{"formula": "ordered In₀.₅Al₀.₅Cl₃", "case": "Se dopant on a Cl site in a sheet, 1 in 24", "xc": "BLYP", "remark": "doubtful", "electron affinity [eV]": 6.24}
{"formula": "TlAsTe2", "sg": "R3m", "case": "(11-20) surface, 4.2 Å film", "xc": "optB88-vdW", "electron affinity [eV]": 3.76}
{"formula": "Nb1 O4 V1", "sg": "C2/m, No. 12", "case": "(1 1 0) face, 7.3 Å film", "xc": "r2SCAN+D3(BJ)-ATM", "electron affinity [eV]": 4.23}
{"formula": "GaAlSeS", "sg": "P3m1", "case": "sheet, 1 layer", "xc": "HSE06+D3", "remark": "doubtful", "electron affinity [eV]": 3.20}
{"formula": "Fr2 Se1", "sg": "Fm-3m, No. 225", "case": "(1 1 0) face, 8.9 Å film", "xc": "HSEsol", "electron affinity [eV]": 1.74}
{"formula": "barium zincate", "sg": "Pnma, No. 62", "case": "(1 0 0) face, 6.0 Å film", "xc": "r2SCAN+SOC", "electron affinity [eV]": 1.30}
{"formula": "As1 S1 Sc1", "sg": "P4/nmm, No. 129", "case": "(1 0 0) face, 7.3 Å film", "xc": "r2SCAN+D3(BJ)-ATM", "electron affinity [eV]": 4.35}
{"formula": "Ag1 As2 Au1 Ca2", "sg": "P-6m2, No. 187", "case": "(11-20) face, 4.4 Å film", "xc": "HSE12s", "remark": "doubtful: this k-mesh is coarse for a metal", "electron affinity [eV]": 3.23}
{"formula": "BaSrCrO4", "sg": "P21/m", "case": "(010) surface, 14.4 Å film", "xc": "HSE", "electron affinity [eV]": 1.93}
{"formula": "calcium hexafluorotitanate", "sg": "Fm-3m, No. 225", "case": "(1 1 0) face, 11.6 Å film", "xc": "BEEF-vdW", "electron affinity [eV]": 5.27}
{"formula": "Bi2 Se2 Te1", "case": "S dopant on a Se site (3-fold site) in a sheet, 25% S", "xc": "LDA", "remark": "doubtful", "electron affinity [eV]": 4.67}
{"formula": "Cd1 S1 Se2 Zn2", "sg": "I-4m2, No. 119", "case": "(1 0 0) face, 8.0 Å film", "xc": "HISS", "electron affinity [eV]": 3.58}
{"formula": "Ag2 Ba1 Hf1 Se4", "sg": "I222, No. 23", "case": "(0 0 1) face, 4.2 Å film", "xc": "rMS-RPBEl", "electron affinity [eV]": 3.01}
{"formula": "ordered InSe₀.₇₅S₀.₂₅", "case": "neutral vacant In site (site 8 of 8) in a sheet, 32-atom cell", "xc": "PBEsol+D3", "remark": "doubtful", "electron affinity [eV]": 5.64}
{"formula": "BiSeBr", "case": "sheet", "xc": "HSE", "remark": "doubtful", "electron affinity [eV]": 4.87}
{"formula": "NaLuPo2", "sg": "R-3m", "case": "(11-20) surface, 8.8 Å film", "xc": "GGA-PBEsol", "electron affinity [eV]": 3.36}